{"compound": "cubic HgMnAl4Se8", "space_group": "F-43m", "method": "DFT (PBEsol)", "remark": "not the ground state", "CBM effective mass [m_e]": 0.07}
{"compound": "triclinic ordered Mg0.5Zn0.5S0.5Se0.25Te0.25", "space_group": "P1", "system": "under biaxial strain of -2% in the (001) plane", "method": "DFT (PBE)", "CBM effective mass [m_e]": 0.19}